| Formula | Space group | Method | Remark | CdO–CaO mixing energy (Fm-3m endmembers as reference) [meV/atom] |
|---|---|---|---|---|
| cubic Ca3CdO4 | Pm-3m | LAK | doubtful: it includes the strain energy of another functional's geometry | -11.26 |
| cubic CaCd3O4 | Pm-3m | PBE+D3 | doubtful: it includes the strain energy of another functional's geometry | -4.693 |